First-principles data

HSE06 predicts that Liᵢ-Si_Hf in baddeleyite-type HfO₂ (charge 0, spin 1/2, about C1 symmetry, nucleus: O with 1 Si at 1.64 Å and 2 Hf at 2.10 to 2.19 Å, 1.64 Å from the atom with the most spin) (remark: this charge is never the stable one) has an a_iso(¹⁷O) of -55.8 MHz, a ¹⁷O dipolar hyperfine coupling T (A∥ = a_iso + 2T) of -9.15 MHz, a ¹⁷O nuclear quadrupole coupling e²Qq/h of -3.08 MHz, a η of 0.74, a net unpaired spin inside the atomic Voronoi polyhedron of 0.054 electrons and a N_s↑ − N_s↓ in the atom's PAW sphere of 0.006 electrons.
r²SCAN on HSE06 geometries predicts that v_O-Ca_Al in sapphire (Al₂O₃) (charge +2, spin 1/2, about C1 symmetry, nucleus: O with 4 Al at 1.86 to 2.00 Å, 2.61 Å from the atom with the most spin) (remark: in a test radical the isotropic part was over 25% off the all-electron value) has an a_iso(¹⁷O) of -3.31 MHz and a ¹⁷O dipolar hyperfine coupling T (A∥ = a_iso + 2T) of -6.11 MHz.